Computed values

We ran DFT-PBE on SnSi3 (space group R3m) and found that its volume is 24.0 Å3/atom.
When As3In4P (space group P-43m) is calculated with AM05, the volume is 28.0 Å3/atom.